Simulation summary

Compound  Space group  System  Method  Remark  Result
HgSnBi2  Fm-3m  (110) surface, 8.1 Å film  hybrid DFT (HSE06)  doubtful  density of states within about 0.2 eV of the Fermi energy 0.498 states/eV per atom
Ti2RuSi2  P4/mbm  (100) surface, 6.1 Å film  hybrid DFT (HSE06)  -  density of states within about 0.2 eV of the Fermi energy 0.530 states/eV per atom
Y3ScAg2  P4/mmm  -  DFT-LDA  -  density of states within about 0.2 eV of the Fermi energy 1.071 states/eV per atom
InZr3  -  film with its surfaces parallel to the (0001) planes, about 10 Å thick  DFT (PBEsol)  -  density of states within about 0.2 eV of the Fermi energy 1.553 states/eV per atom
CrB-type SiY  -  -  hybrid DFT (HSE06)  -  density of states within about 0.2 eV of the Fermi energy 0.408 states/eV per atom; mean carrier speed at the Fermi energy 5.474 10⁵ m/s
Pt5Cu  P4/mmm  (110) surface, 5.8 Å film  r²SCAN+SOC  doubtful  density of states within about 0.2 eV of the Fermi energy 1.359 states/eV per atom
(100)-oriented Au2Si2Yb surface  I4/mmm  4.3 Å film  DFT (PBEsol)  doubtful  density of states within about 0.2 eV of the Fermi energy 1.493 states/eV per atom
Pt7ZnSi2  I4/mmm  (100) surface, 7.9 Å film  DFT (r2SCAN)  -  density of states within about 0.2 eV of the Fermi energy 0.566 states/eV per atom
(101)-oriented Al3Ni2Ru surface  P4/mmm  5.6 Å film  DFT (r2SCAN)  -  density of states within about 0.2 eV of the Fermi energy 0.627 states/eV per atom
Cu2Ti  -  film with its surfaces parallel to the (10-10) planes, about 7 Å thick, with Ir for the outermost Cu  DFT-LDA  -  density of states within about 0.2 eV of the Fermi energy 0.913 states/eV per atom
TaW2Mo4  Cm  -  hybrid DFT (HSE06)  -  density of states within about 0.2 eV of the Fermi energy 0.359 states/eV per atom
(001)-oriented Au3Cu surface  Pmmn  9.8 Å film  DFT (r2SCAN)  doubtful  density of states within about 0.2 eV of the Fermi energy 0.308 states/eV per atom
GeSeTe  P3m1  two-dimensional (2D) nanosheet, 3 layers  rMS-RPBEl  -  density of states within about 0.2 eV of the Fermi energy 0.564 states/eV per atom
(101)-oriented Ni5Sc4Zr surface  P4/mmm  12.2 Å film  DFT (PBEsol)  -  density of states within about 0.2 eV of the Fermi energy 0.797 states/eV per atom
(001)-oriented RuTa11 surface  Immm  6.9 Å film  hybrid DFT (HSE06)  -  density of states within about 0.2 eV of the Fermi energy 0.923 states/eV per atom
(101)-oriented AlNi2Ti2 surface  P4/mbm  9.6 Å film  vdW-DF-cx  -  density of states within about 0.2 eV of the Fermi energy 0.802 states/eV per atom
Rh  -  film with its surfaces parallel to the (0001) planes, about 13 Å thick, with Pd for the outermost Rh  DFT-LDA  -  density of states within about 0.2 eV of the Fermi energy 1.737 states/eV per atom
(11-20)-oriented AgGaSc surface  P63/mmc  4.4 Å film  DFT (PBEsol)  -  density of states within about 0.2 eV of the Fermi energy 0.952 states/eV per atom
IrNi3Se8  P-3m1  two-dimensional (2D) nanosheet, 1 layer  rVV10  -  density of states within about 0.2 eV of the Fermi energy 0.618 states/eV per atom
(100)-oriented Au5Pd7 surface  C2/m  12.8 Å film  DFT (PBEsol)  -  density of states within about 0.2 eV of the Fermi energy 1.308 states/eV per atom
Ag6Pt5  -  film with its surfaces parallel to the (100) planes, about 9 Å thick ({211} on the underlying cubic axes)  vdW-DF-cx  -  density of states within about 0.2 eV of the Fermi energy 0.733 states/eV per atom
TiNb2Ru3  P4/mmm  (110) surface, 10.7 Å film  DFT-LDA  -  density of states within about 0.2 eV of the Fermi energy 0.930 states/eV per atom
(001)-oriented In5Rh2 surface  C2/m  14.3 Å film  DFT-LDA  -  density of states within about 0.2 eV of the Fermi energy 0.461 states/eV per atom
Ti2MoMn3  -  (110) film, about 8 Å thick, with Re for the outermost Mn  hybrid DFT (HSE06)  -  density of states within about 0.2 eV of the Fermi energy 0.538 states/eV per atom
(11-20)-oriented Ag2BaPd surface  R-3m  9.3 Å film  HSEsol  -  density of states within about 0.2 eV of the Fermi energy 0.420 states/eV per atom
(110)-oriented Au2PdSn4 surface  C2/m  3.9 Å film  DFT (PBEsol)  doubtful  density of states within about 0.2 eV of the Fermi energy 0.518 states/eV per atom
(010)-oriented Se3YZr surface  P21/m  5.7 Å film  DFT-LDA  -  density of states within about 0.2 eV of the Fermi energy 0.596 states/eV per atom
Ti3GaO  Cmcm  (110) surface, 5.9 Å film  hybrid DFT (HSE06)  -  density of states within about 0.2 eV of the Fermi energy 0.494 states/eV per atom
(001)-oriented Br2I4Rb2Tc surface  C2/m  12.6 Å film  DFT-LDA  -  density of states within about 0.2 eV of the Fermi energy 1.348 states/eV per atom
Al3Yb  -  film with its surfaces parallel to the (311) planes, about 8 Å thick, with Ga for the outermost Al  DFT (PBEsol)  doubtful  density of states within about 0.2 eV of the Fermi energy 0.808 states/eV per atom
GaNiRh2Sc4  R-3m  -  DFT (PBEsol)  -  density of states within about 0.2 eV of the Fermi energy 0.595 states/eV per atom; Voigt–Reuss–Hill shear modulus 44.88 GPa; Hill-averaged Young's modulus 120.3 GPa; elastic constant C11 188.2 GPa; elastic constant C12 99.98 GPa; elastic constant C13 89.71 GPa
MgZrZn2  P4/mmm  (110) surface, 10.9 Å film  hybrid DFT (HSE06)  -  density of states within about 0.2 eV of the Fermi energy 0.548 states/eV per atom